TASK gives an O vacancy–S complex near the amorphous Al2O3/bixbyite In2O3(001) interface (depth in a-Al2O3 = 0.1 Å, relative to interface 1) (remark: one site in one model; shallow levels aren't counted) a stable charge state with the Fermi level at the valence band maximum of bixbyite In2O3 of 2 e and a stable defect charge at EF − E_VBM = Eg in bixbyite In2O3 of 0.00 e.